Simulation summary

HSE06 hybrid DFT gives an arsenic–boron defect pair (AsGa–BGa) in GaAs (charge +1, spin 1/2, about Cs symmetry, nucleus: As with 1 B at 2.14 Å and 3 Ga at 2.49 Å, 3.43 Å from the atom with the most spin) (remark: the isotropic part lacks core polarization; in a test radical the isotropic part was over 25% off the all-electron value) a ⁷⁵As principal hyperfine coupling constant of smallest magnitude of 82.2 MHz, a principal HFCC A(⁷⁵As), intermediate in magnitude of 86.4 MHz and a ⁷⁵As hyperfine principal component Azz (largest in magnitude) of 102 MHz.